Relaxed structures from a DFT study of these cases:
- an O vacancy with added NH near the interface of monoclinic HfO2(001) on amorphous SiO2
- an O vacancy near the interface of monoclinic HfO2(001) on amorphous SiO2

They can include metastable forms and reference structures, such as a clean host or a free molecule. Learned potentials proposed many of the starting structures, and made any amorphous part.

A periodic cell (HHf50NO177Si39, charge +3, net moment 1 μB), relaxed in r2SCAN:
268
Lattice="11.4649 0 0 0.1224 11.5557 0 0 0 26.6217" pbc="T T T"
O 0.532 4.078 0.043
O 10.501 1.837 0.101
O 2.853 8.646 0.1
O 7.936 8.83 0.129
O 3.418 11.31 0.061
O 1.159 6.741 0.211
O 6.16 4.161 0.286
O 2.768 2.273 0.496
O 9.644 5.284 0.526
O 0.553 9.328 0.477
O 7.365 0.318 0.663
O 5.434 7.004 0.757
Hf 5.471 11.388 0.796
Hf 3.519 6.767 0.928
Hf 9.981 8.983 0.975
Hf 0.795 2.234 1.196
Hf 7.771 4.466 1.219
Hf 4.726 3.202 1.348
Hf 9.215 0.773 1.423
Hf 2.353 10.077 1.546
Hf 0.13 5.569 1.566
O 3.595 4.881 1.738
Hf 6.822 7.946 1.668
O 1.171 0.302 1.778
O 8.278 2.624 1.765
O 5.867 9.69 1.896
O 10.633 7.342 2.008
O 5.496 1.421 2.333
O 10.148 10.666 2.417
O 0.909 3.746 2.542
O 7.746 6.134 2.456
O 3.273 8.357 2.575
O 10.781 1.723 2.721
O 8.614 8.648 2.726
O 3.91 10.982 2.674
O 6.301 3.99 2.808
O 1.676 6.254 2.824
O 3.564 2.829 3.215
O 10.325 5.094 3.225
O 8.136 0.524 3.258
O 1.248 9.723 3.29
O 5.891 7.555 3.504
Hf 7.144 2.266 3.671
Hf 2.622 4.595 3.682
Hf 9.495 6.948 3.704
Hf 4.835 9.313 3.728
Hf 0.33 11.539 3.662
Hf 3.967 1.037 4.019
Hf 10.859 3.338 4.143
Hf 1.773 7.903 4.135
Hf 8.662 10.273 4.095
Hf 6.318 5.656 4.157
O 1.946 0.754 4.407
O 8.852 3.017 4.487
O 4.32 5.366 4.47
O 6.648 10.014 4.452
O 11.227 7.537 4.573
O 5.858 1.286 5.021
O 1.31 3.609 5.096
O 8.219 5.901 5.113
O 10.543 10.526 5.06
O 3.651 8.216 5.166
O 11.152 1.444 5.326
O 4.348 10.694 5.323
O 6.595 3.749 5.378
O 2.06 6.052 5.42
O 8.941 8.363 5.37
O 3.594 2.021 5.902
O 8.271 11.283 5.927
O 10.495 4.36 5.959
O 1.367 8.943 5.953
O 5.959 6.55 6.057
Hf 1.592 1.719 6.275
Hf 8.473 4.039 6.332
Hf 10.844 8.6 6.337
Hf 6.271 10.942 6.275
Hf 3.935 6.334 6.36
Hf 9.897 0.402 6.7
Hf 5.321 2.72 6.702
Hf 3.112 9.629 6.744
Hf 0.765 5.045 6.772
Hf 7.702 7.318 6.77
O 8.967 2.224 7.127
O 4.353 4.498 7.139
O 6.692 9.091 7.081
O 2.14 11.422 7.062
O 11.319 6.839 7.248
O 6.206 1.027 7.657
O 1.645 3.338 7.71
O 10.884 10.26 7.66
O 8.573 5.631 7.771
O 3.996 7.927 7.775
O 0.095 1.279 7.941
O 4.773 10.503 7.927
O 7.004 3.609 7.989
O 2.441 5.897 8.049
O 9.346 8.18 8.018
O 8.837 0.082 8.52
O 4.262 2.389 8.549
O 11.159 4.702 8.647
O 2.026 9.277 8.586
O 6.665 7.015 8.696
Hf 7.902 1.86 8.892
Hf 3.32 4.169 8.944
Hf 5.681 8.783 8.909
Hf 1.071 11.094 8.867
Hf 10.225 6.508 9.066
Hf 4.697 0.565 9.281
Hf 9.38 9.818 9.332
Hf 0.126 2.873 9.351
Hf 7.1 5.179 9.424
Hf 2.473 7.484 9.424
O 2.698 0.19 9.72
O 7.391 9.57 9.678
O 9.622 2.437 9.876
O 5.071 4.863 9.863
O 0.511 7.119 9.956
O 11.27 10.092 10.234
O 6.568 0.828 10.26
O 2.031 3.1 10.294
O 8.962 5.371 10.402
O 4.399 7.693 10.419
O 0.436 0.975 10.521
O 7.317 3.28 10.534
O 5.152 10.188 10.506
O 2.781 5.557 10.651
O 9.627 7.951 10.709
O 4.296 1.552 11.111
O 8.965 10.957 11.117
O 2.133 8.808 11.207
O 11.274 3.778 11.308
Hf 2.275 1.244 11.469
O 6.698 6.061 11.532
Hf 9.209 3.638 11.603
Hf 4.713 5.838 11.649
Hf 7.07 10.487 11.564
Hf 11.468 8.355 11.7
Hf 10.593 0.029 11.838
Hf 6.128 2.192 11.802
Hf 4.043 9.276 11.907
Hf 1.594 4.496 11.994
O 7.372 8.733 12.306
Hf 8.354 7.045 12.372
N 3.062 11.046 12.445
O 4.96 3.83 12.511
O 1.561 7.271 12.617
O 10.932 9.905 12.749
O 9.639 1.655 12.834
O 7.204 0.672 12.891
O 2.529 2.843 12.87
O 7.612 3.081 13.039
O 0.748 0.63 13.116
O 9.413 4.96 13.081
O 10.442 7.172 13.135
O 4.161 7.637 13.098
O 5.409 10.529 13.082
O 3.197 5.423 13.244
O 0.582 5.138 13.538
H 2.994 11.003 13.463
O 4.802 1.581 13.647
Si 3.988 3.047 13.592
Si 8.24 1.718 13.679
Si 2.781 6.931 13.675
Si 10.591 5.705 13.924
Si 5.087 0.048 14.303
O 8.067 6.947 14.333
O 1.569 9.883 14.304
Si 0.791 11.345 14.513
O 3.831 3.523 15.073
O 2.338 7.468 15.128
O 3.925 11.071 15.097
O 10.757 11.101 15.086
O 8.186 1.713 15.293
O 6.192 0.216 15.43
O 10.479 5.438 15.509
O 8.944 9.148 15.474
Si 1.59 8.851 15.584
O 1.534 0.492 15.705
Si 8.221 7.7 15.75
O 11.497 8.692 15.942
Si 10.305 9.816 16.008
Si 6.887 1.411 16.282
Si 2.896 11.195 16.349
O 5.956 2.745 16.401
O 6.769 7.887 16.397
Si 4.582 3.625 16.505
O 4.762 5.21 16.728
O 2.412 9.678 16.719
O 9.061 6.937 16.929
Si 10.29 5.899 17.067
O 10.145 10.339 17.501
O 3.45 0.407 17.57
O 3.525 3.046 17.562
O 0.181 6.625 17.562
O 4.581 7.756 17.639
O 7.189 0.832 17.748
Si 6.095 8.353 17.783
Si 4.212 6.193 17.912
O 6.347 9.939 17.854
O 2.634 6.04 18.112
O 10.03 4.736 18.201
Si 3.088 1.758 18.421
O 1.511 1.731 18.716
Si 7.019 11.111 18.75
Si 1.221 6.408 18.782
Si 10.041 10.616 19.083
O 5.007 5.681 19.219
O 6.667 7.724 19.177
O 10.747 0.397 19.419
O 8.453 10.734 19.418
O 3.993 1.783 19.735
Si 10.716 4.419 19.68
O 0.668 5.206 19.707
O 1.346 7.751 19.651
Si 0.372 1.5 19.855
O 10.743 9.404 19.898
O 5.902 11.381 19.879
O 11.001 2.865 19.971
Si 6.156 6.455 20.044
O 7.396 5.481 20.327
Si 0.717 8.954 20.5
O 1.805 10.167 20.475
Si 4.817 0.808 20.72
O 9.809 4.911 20.933
O 1.153 1.04 21.223
O 5.874 1.701 21.542
O 5.46 6.826 21.474
O 3.659 0.037 21.589
Si 8.341 5.045 21.563
Si 2.177 11.281 21.606
O 5.228 4.184 21.97
O 0.501 8.531 22.058
O 7.767 3.623 22.163
Si 6.272 3.01 22.376
Si 5.029 5.689 22.541
O 8.289 6.219 22.717
O 1.691 10.648 23.05
O 3.538 5.805 23.094
Si 0.741 9.357 23.42
O 6.076 2.502 23.92
O 5.98 5.811 23.853
Si 7.359 6.599 24.004
O 10.797 9.819 24.067
O 10.08 0.709 24.347
O 7.031 8.157 24.31
O 11.215 2.99 24.401
O 1.707 4.663 24.356
Si 3.218 5.162 24.548
O 8.261 10.381 24.494
O 3.537 1.425 24.563
O 1.348 8.392 24.576
O 10.702 5.504 24.753
Si 9.77 10.778 24.818
Si 4.814 2.427 24.895
O 4.127 3.88 24.983
Si 0.325 4.359 25.046
Si 11.078 1.618 25.182
O 8.117 6.029 25.335
Si 7.263 9.403 25.318
O 1.11 1.059 25.645
O 3.43 6.223 25.698
Si 9.669 6.202 25.768
O 5.998 10.277 25.819
Si 2.743 1.09 25.93
O 10.128 7.712 26.015
Si 1.36 8.215 26.168
O 5.193 1.812 26.38
O 9.839 10.816 26.472

A periodic cell (HHf50NO177Si39, charge +1, net moment 1 μB), relaxed in r2SCAN:
268
Lattice="11.4649 0 0 0.1224 11.5557 0 0 0 26.6217" pbc="T T T"
O 0.552 4.049 0.045
O 10.501 1.808 0.101
O 2.893 8.607 0.097
O 7.951 8.816 0.118
O 3.456 11.286 0.091
O 1.173 6.705 0.197
O 6.148 4.125 0.292
O 2.794 2.258 0.518
O 9.671 5.265 0.541
O 0.602 9.285 0.512
O 7.463 0.221 0.624
Hf 5.689 11.374 0.675
O 5.46 6.969 0.783
Hf 3.545 6.742 0.962
Hf 10.009 8.991 0.976
Hf 0.792 2.201 1.212
Hf 7.762 4.464 1.216
Hf 9.135 0.759 1.395
Hf 4.731 3.157 1.38
Hf 2.416 10.067 1.546
Hf 0.144 5.551 1.573
Hf 6.833 7.965 1.671
O 1.201 0.285 1.785
O 8.313 2.662 1.799
O 3.605 4.85 1.751
O 5.854 9.7 1.889
O 10.649 7.33 2.009
O 5.481 1.418 2.368
O 10.141 10.664 2.408
O 0.923 3.742 2.538
O 7.761 6.135 2.451
O 3.299 8.331 2.571
O 10.824 1.719 2.742
O 8.624 8.643 2.73
O 6.306 3.998 2.808
O 1.695 6.249 2.806
O 3.859 10.941 2.79
O 10.348 5.088 3.239
O 8.153 0.533 3.287
O 3.557 2.82 3.261
O 1.247 9.703 3.273
O 5.915 7.561 3.507
Hf 7.145 2.264 3.668
Hf 2.619 4.583 3.688
Hf 9.508 6.941 3.704
Hf 4.845 9.321 3.742
Hf 0.34 11.524 3.654
Hf 3.972 1.017 4.039
Hf 10.866 3.316 4.144
Hf 6.338 5.66 4.144
Hf 1.772 7.901 4.115
Hf 8.678 10.278 4.098
O 1.94 0.744 4.433
O 4.334 5.38 4.443
O 8.856 3.016 4.5
O 6.663 10.015 4.457
O 11.231 7.518 4.581
O 5.869 1.285 5.037
O 1.307 3.591 5.099
O 8.229 5.901 5.11
O 10.56 10.514 5.064
O 3.649 8.207 5.151
O 11.149 1.436 5.351
O 6.595 3.75 5.371
O 2.063 6.032 5.397
O 8.953 8.36 5.386
O 4.376 10.679 5.361
O 1.369 8.928 5.921
O 8.29 11.27 5.937
O 3.599 1.963 5.966
O 10.491 4.358 5.963
O 5.973 6.55 6.05
Hf 1.588 1.666 6.312
Hf 8.475 4.031 6.328
Hf 3.951 6.321 6.321
Hf 10.858 8.6 6.35
Hf 6.287 10.947 6.287
Hf 9.923 0.386 6.726
Hf 5.331 2.718 6.702
Hf 3.106 9.605 6.735
Hf 0.759 5.02 6.752
Hf 7.708 7.326 6.776
O 8.973 2.217 7.131
O 4.329 4.482 7.099
O 6.703 9.105 7.11
O 2.103 11.356 7.066
O 11.338 6.837 7.266
O 6.208 1.017 7.659
O 1.638 3.326 7.696
O 10.88 10.242 7.68
O 8.577 5.647 7.765
O 4.024 7.896 7.752
O 0.104 1.23 7.975
O 7.011 3.621 7.97
O 2.436 5.883 7.991
O 9.347 8.168 8.047
O 4.76 10.499 7.957
O 8.807 0.074 8.523
O 1.994 9.174 8.514
O 4.387 2.454 8.614
O 11.18 4.702 8.647
O 6.647 7.035 8.691
Hf 7.886 1.864 8.885
Hf 3.319 4.151 8.937
Hf 5.659 8.802 8.916
Hf 1.148 11.003 8.966
Hf 10.236 6.5 9.073
Hf 4.677 0.579 9.3
Hf 0.122 2.836 9.346
Hf 2.462 7.374 9.334
Hf 9.355 9.835 9.338
Hf 7.087 5.197 9.404
O 2.69 0.438 9.577
O 7.369 9.55 9.728
O 5.059 4.935 9.823
O 9.596 2.426 9.86
O 0.536 7.207 9.991
O 2.055 3.055 10.236
O 6.58 0.842 10.271
O 11.184 10.067 10.25
O 8.942 5.368 10.364
O 4.235 7.754 10.427
O 7.294 3.307 10.519
O 5.139 10.2 10.532
O 0.408 0.949 10.556
O 2.743 5.512 10.59
O 9.602 7.906 10.751
O 2.203 9.825 10.857
O 4.307 1.489 11.201
O 11.211 3.781 11.243
O 8.955 10.972 11.153
Hf 2.245 1.333 11.52
O 6.676 6.139 11.502
Hf 9.202 3.652 11.569
Hf 4.668 5.891 11.618
Hf 7.051 10.502 11.59
Hf 11.429 8.379 11.722
Hf 6.123 2.208 11.787
Hf 10.588 0.071 11.882
Hf 3.967 9.331 11.908
Hf 1.586 4.33 11.992
N 2.414 10.72 11.993
Hf 8.324 7.061 12.37
O 7.402 8.788 12.396
O 4.986 3.916 12.464
O 1.849 7.842 12.463
H 1.805 10.379 12.737
O 9.606 1.681 12.839
O 10.988 9.944 12.783
O 7.183 0.671 12.9
O 2.655 2.841 13.005
O 7.592 3.101 13.048
O 9.395 5.028 13.024
O 3.121 5.561 13.128
O 4.297 7.686 13.096
O 5.269 10.62 13.058
O 10.481 7.227 13.183
O 0.651 0.773 13.285
O 0.572 5.165 13.445
Si 2.799 7.096 13.548
Si 4.105 3.152 13.625
O 4.937 1.712 13.71
Si 8.206 1.73 13.671
Si 10.606 5.715 13.875
Si 5.014 0.129 14.283
O 8.052 6.923 14.345
O 1.514 10.047 14.405
Si 0.706 11.483 14.653
O 2.318 7.554 15.032
O 3.755 11.359 15.009
O 4.038 3.779 15.06
O 10.667 11.13 15.172
O 8.139 1.674 15.285
O 6.11 0.161 15.452
O 10.482 5.394 15.461
O 8.953 9.101 15.505
Si 1.603 8.915 15.577
Si 8.22 7.658 15.758
O 1.392 0.54 15.934
O 11.53 8.738 16.016
Si 10.287 9.804 16.056
Si 6.861 1.343 16.278
O 6.779 7.844 16.44
Si 2.855 11.259 16.354
O 5.96 2.687 16.477
Si 4.648 3.647 16.547
O 2.509 9.695 16.69
O 4.91 5.18 16.948
O 9.063 6.874 16.923
Si 10.298 5.842 17.016
O 3.483 3.026 17.469
O 0.188 6.57 17.511
O 3.465 0.395 17.598
O 10.075 10.271 17.565
O 7.228 0.771 17.735
O 4.595 7.747 17.705
Si 6.119 8.319 17.823
O 6.389 9.899 17.899
Si 4.221 6.194 18.017
O 2.635 6.016 18.093
O 10.049 4.68 18.161
Si 3.094 1.768 18.397
O 1.525 1.744 18.731
Si 1.212 6.39 18.742
Si 7.035 11.094 18.774
Si 10.029 10.6 19.133
O 6.688 7.693 19.221
O 10.757 0.385 19.403
O 4.896 5.76 19.414
O 8.449 10.748 19.503
O 1.324 7.753 19.583
O 4.016 1.84 19.704
Si 10.716 4.398 19.652
O 0.66 5.202 19.688
Si 0.378 1.487 19.852
O 5.888 11.4 19.862
O 11.004 2.85 19.971
O 10.739 9.407 19.97
Si 6.154 6.467 20.134
O 7.369 5.441 20.344
Si 0.737 8.932 20.496
O 1.816 10.153 20.453
Si 4.808 0.837 20.693
O 9.797 4.893 20.891
O 1.141 1.018 21.223
O 3.648 0.058 21.547
O 5.861 1.715 21.529
Si 8.343 5.002 21.559
O 5.554 6.863 21.596
Si 2.176 11.265 21.593
O 5.263 4.204 22.003
O 0.594 8.461 22.044
O 7.789 3.571 22.151
Si 6.28 3 22.388
Si 5.069 5.697 22.615
O 8.31 6.152 22.727
O 1.711 10.614 23.029
O 3.565 5.819 23.123
Si 0.765 9.314 23.407
O 6.086 2.469 23.918
O 6.016 5.777 23.927
Si 7.406 6.56 24.027
O 10.785 9.768 23.953
O 10.142 0.662 24.326
O 1.711 4.659 24.346
O 7.13 8.126 24.274
O 11.247 2.951 24.408
O 8.289 10.381 24.502
O 3.549 1.392 24.586
Si 3.222 5.145 24.565
O 1.361 8.386 24.591
O 10.713 5.467 24.758
Si 9.819 10.728 24.801
Si 4.822 2.401 24.901
O 4.132 3.851 24.941
Si 0.341 4.326 25.055
Si 11.102 1.578 25.199
Si 7.284 9.382 25.298
O 8.151 5.987 25.357
O 1.137 1.04 25.675
O 3.453 6.182 25.726
O 5.949 10.163 25.719
Si 9.704 6.182 25.79
Si 2.774 1.058 25.973
O 10.15 7.695 26.01
Si 1.393 8.189 26.188
O 5.226 1.791 26.372
O 9.986 10.736 26.424

A periodic cell (HHf50NO177Si39, charge -1, net moment 1 μB), relaxed in r2SCAN:
268
Lattice="11.4649 0 0 0.1224 11.5557 0 0 0 26.6217" pbc="T T T"
O 10.493 1.844 0.11
O 0.531 4.091 0.059
O 2.878 8.65 0.104
O 7.933 8.842 0.12
O 3.449 11.326 0.093
O 1.162 6.743 0.2
O 6.152 4.171 0.302
O 2.774 2.303 0.513
O 9.646 5.308 0.537
O 0.585 9.324 0.519
O 7.45 0.254 0.635
Hf 5.674 11.411 0.708
O 5.446 7.017 0.781
Hf 3.534 6.787 0.979
Hf 9.992 9.028 0.989
Hf 0.779 2.244 1.232
Hf 7.757 4.501 1.248
Hf 9.121 0.797 1.414
Hf 4.731 3.2 1.397
Hf 0.135 5.596 1.595
Hf 2.409 10.108 1.565
Hf 6.821 7.993 1.694
O 1.196 0.327 1.781
O 8.309 2.696 1.803
O 3.609 4.897 1.751
O 5.855 9.734 1.896
O 10.632 7.366 2.003
O 5.477 1.453 2.366
O 10.133 10.699 2.403
O 0.918 3.784 2.549
O 7.752 6.173 2.47
O 3.297 8.367 2.579
O 10.816 1.758 2.743
O 8.616 8.68 2.728
O 6.295 4.03 2.823
O 1.695 6.29 2.811
O 3.867 10.979 2.78
O 3.551 2.862 3.241
O 10.343 5.135 3.242
O 8.152 0.574 3.297
O 1.252 9.749 3.279
O 5.901 7.595 3.516
Hf 0.216 0.017 3.667
Hf 7.147 2.309 3.7
Hf 2.624 4.629 3.711
Hf 9.501 6.987 3.726
Hf 4.841 9.363 3.767
Hf 3.979 1.062 4.047
Hf 1.782 7.946 4.148
Hf 8.671 10.312 4.113
Hf 10.867 3.365 4.168
Hf 6.326 5.696 4.189
O 1.943 0.784 4.422
O 8.859 3.065 4.493
O 4.327 5.407 4.47
O 6.658 10.05 4.456
O 11.236 7.578 4.563
O 5.874 1.326 5.036
O 1.322 3.648 5.104
O 8.233 5.941 5.122
O 10.558 10.565 5.051
O 3.658 8.261 5.17
O 11.157 1.482 5.334
O 6.605 3.789 5.384
O 2.071 6.094 5.411
O 8.957 8.401 5.374
O 4.379 10.738 5.36
O 3.602 2.044 5.917
O 1.373 8.991 5.931
O 8.289 11.289 5.943
O 10.506 4.384 5.969
O 5.966 6.583 6.068
Hf 1.595 1.739 6.306
Hf 6.287 10.963 6.316
Hf 8.484 4.063 6.358
Hf 3.933 6.362 6.392
Hf 10.855 8.639 6.358
Hf 9.917 0.43 6.726
Hf 5.325 2.753 6.73
Hf 0.781 5.08 6.801
Hf 7.714 7.352 6.808
Hf 3.112 9.667 6.774
O 8.952 2.233 7.101
O 4.359 4.527 7.127
O 6.715 9.12 7.095
O 2.163 11.464 7.085
O 11.327 6.875 7.223
O 6.215 1.049 7.653
O 1.663 3.36 7.711
O 10.899 10.289 7.655
O 8.592 5.651 7.778
O 4.016 7.961 7.772
O 0.111 1.298 7.932
O 4.795 10.518 7.948
O 7.016 3.635 7.989
O 2.46 5.927 8.037
O 9.361 8.204 8.028
O 8.851 0.107 8.533
O 2.026 9.314 8.535
O 4.294 2.431 8.564
O 11.18 4.746 8.618
O 6.696 7.043 8.692
Hf 7.909 1.889 8.911
Hf 1.094 11.126 8.938
Hf 3.325 4.21 8.988
Hf 5.679 8.805 8.965
Hf 10.245 6.529 9.079
Hf 4.714 0.593 9.311
Hf 0.177 2.909 9.37
Hf 9.397 9.852 9.372
Hf 7.118 5.204 9.454
Hf 2.521 7.561 9.472
O 2.723 0.219 9.724
O 7.404 9.556 9.717
O 9.621 2.538 9.795
O 5.103 4.906 9.832
O 0.557 7.113 9.906
O 6.603 0.839 10.239
O 11.281 10.065 10.199
O 2.049 3.167 10.308
O 8.977 5.401 10.426
O 4.466 7.713 10.382
O 0.369 1.116 10.495
O 7.327 3.296 10.541
O 5.137 10.22 10.535
O 2.835 5.601 10.631
O 9.712 7.905 10.717
O 4.317 1.53 11.113
O 2.168 8.827 11.147
O 9.057 10.927 11.155
O 11.265 3.891 11.253
O 6.725 6.1 11.508
Hf 2.265 1.124 11.576
Hf 9.228 3.595 11.595
Hf 4.723 5.914 11.618
Hf 7.122 10.443 11.625
H 1.478 11.001 11.589
Hf 0.128 8.238 11.71
Hf 6.127 2.17 11.817
Hf 10.907 11.477 11.868
Hf 1.571 4.569 12.032
Hf 3.881 9.5 11.954
Hf 8.447 6.985 12.349
O 7.601 8.724 12.343
O 5.002 3.869 12.431
O 1.473 6.876 12.57
O 7.255 0.649 12.805
O 9.676 1.644 12.757
O 2.537 2.89 12.84
O 11.025 9.767 12.775
N 3.425 11.361 12.87
O 7.631 3.046 13.043
O 4.03 7.735 12.996
O 9.37 4.898 13.103
O 5.572 10.394 13.099
O 10.497 7.032 13.151
O 0.696 0.764 13.298
O 3.314 5.414 13.255
Si 4.006 3.109 13.512
O 4.85 1.675 13.618
Si 8.279 1.662 13.607
Si 2.735 6.897 13.573
O 0.505 4.766 13.672
Si 10.607 5.556 13.935
Si 4.873 11.513 14.122
O 8.078 6.906 14.338
O 1.633 9.884 14.309
Si 0.875 11.355 14.577
O 3.876 3.589 15.012
O 2.316 7.42 15.051
O 10.83 11.051 15.141
O 5.998 0.254 15.219
O 8.185 1.577 15.223
O 4.008 10.775 15.313
O 10.412 5.38 15.539
Si 1.568 8.782 15.522
O 8.912 9.144 15.502
Si 8.205 7.676 15.725
O 1.622 0.413 15.817
O 11.461 8.57 15.809
Si 10.331 9.739 15.968
Si 6.799 1.302 16.095
O 5.992 2.711 16.36
Si 4.597 3.533 16.439
O 6.744 7.839 16.382
Si 2.912 11.002 16.441
O 4.771 5.09 16.834
O 2.281 9.526 16.788
O 9.028 6.938 16.951
Si 10.237 5.878 17.061
O 3.512 2.844 17.413
O 10.249 10.174 17.51
O 7.133 0.709 17.576
O 0.133 6.592 17.576
O 4.546 7.658 17.637
O 3.374 0.189 17.747
Si 6.051 8.277 17.754
Si 4.174 6.103 17.942
O 6.244 9.862 17.875
O 2.591 5.959 18.125
O 9.977 4.716 18.212
Si 3.055 1.653 18.379
Si 6.982 11.073 18.648
O 1.475 1.733 18.687
Si 1.179 6.361 18.775
Si 10.032 10.548 19.046
O 6.638 7.654 19.153
O 4.919 5.657 19.308
O 8.429 10.687 19.308
O 10.717 0.352 19.378
O 1.308 7.702 19.65
O 3.95 1.805 19.707
Si 10.675 4.378 19.668
O 0.628 5.161 19.712
Si 0.34 1.46 19.81
O 5.926 11.438 19.821
O 10.952 2.818 19.952
O 10.705 9.383 19.966
Si 6.12 6.422 20.059
O 7.358 5.436 20.328
O 1.789 10.123 20.443
Si 0.699 8.912 20.503
Si 4.797 0.819 20.659
O 9.778 4.862 20.932
O 1.128 0.997 21.176
O 3.648 0.008 21.515
O 5.814 1.716 21.528
O 5.479 6.837 21.503
Si 8.312 5.01 21.56
Si 2.167 11.249 21.56
O 5.213 4.204 22.001
O 0.548 8.476 22.063
O 7.739 3.589 22.158
Si 6.234 3.003 22.383
Si 5.032 5.711 22.581
O 8.282 6.188 22.7
O 1.702 10.626 23.01
O 3.54 5.848 23.122
Si 0.744 9.344 23.412
O 6.058 2.482 23.916
O 5.995 5.831 23.877
Si 7.387 6.606 24.006
O 10.77 9.818 23.956
O 10.118 0.706 24.336
O 7.106 8.17 24.267
O 11.239 2.987 24.422
O 1.704 4.691 24.367
O 8.272 10.414 24.506
O 3.529 1.436 24.593
Si 3.214 5.188 24.577
O 1.343 8.427 24.601
O 10.702 5.504 24.762
Si 9.8 10.769 24.81
Si 4.804 2.437 24.914
O 4.134 3.897 24.939
Si 0.328 4.364 25.073
Si 11.09 1.612 25.212
O 8.141 6.028 25.324
Si 7.264 9.418 25.31
O 1.123 1.059 25.664
O 3.446 6.231 25.729
O 5.934 10.206 25.729
Si 9.686 6.224 25.788
Si 2.755 1.094 25.982
O 10.135 7.736 26.004
Si 1.379 8.23 26.201
O 5.215 1.836 26.381
O 9.97 10.772 26.426
